Crystal; System; Method; Remark; Reaction energy of ligand uptake [eV]
hexacoordinate site on the (01-12) face of GaF3; reaction Ga(Me2amd)* + F* + H(Me2amd)(g) → Ga(Me2amd)2* + HF(g) (Me2amd = N,N'-dimethylacetamidinate) at a top Ga atom (originally bonded to 6 F), A = 2.01 nm² per surface cell; r2SCAN+rVV10; "not checked against measurements; a state may be metastable"; 0.40
HfF4(-111); reaction Hf(C2H5)2* + F* + Zn(C2H5)2(g) → Hf(C2H5)3* + ZnF(C2H5)(g) at a top Hf atom (originally bonded to 6 F), 1.78 nm² cell; HSE06-D3(BJ)//r2SCAN+rVV10; not checked against measurements; 1.83
amorphous AlF3; reaction Al* + CO(g) → Al(CO)* at a top Al atom (originally bonded to 5 F), 1.39 nm² cell; r2SCAN+rVV10; "not checked against measurements; a state may be metastable; one site of one small amorphous model"; -0.12
adsorbate-free m-ZrO2(-111); reaction Zr(OiPr)3* + iPrOH(g) → Zr(OiPr)4* + H* (on O) at a top Zr atom (originally bonded to 6 O), A = 1.33 nm² per surface cell; RPBE//r2SCAN+rVV10; "not checked against measurements; a state may be metastable; crowded by its periodic images; the last uptake includes an O atom's return to its site"; -0.72